DFT results

r²SCAN predicts that tetragonal Mn3Ni12Au (P4/mmm, No. 123) has an E_form of -0.11 eV/atom.
r²SCAN gives LiAlC (Fddd) an E_form of -0.19 eV/atom.
HSE06 predicts that NaSrHfTaO6 (P21) has an E_form of -3.11 eV/atom.
HSEsol gives orthorhombic sodium plumbite (Na2PbO2) (Cmcm, No. 63) an E_form of -1.23 eV/atom.
r²SCAN gives CaBAsO5 (P21/c) an E_form of -2.33 eV/atom.
r²SCAN+rVV10 gives rhombohedral CsPaP2 (R-3m, No. 166) an E_form of -1.03 eV/atom.
r²SCAN gives orthorhombic BaAg3Al2 (Cmcm, No. 63) an E_form of -0.29 eV/atom.
r²SCAN gives triclinic Bi2Mg6O9 (P-1, No. 2) an E_form of -2.43 eV/atom.